Compound & Symmetry & Method & ΔEf [eV per atom] \\
\hline
YAsSe & Pnma & r2SCAN & -1.66 \\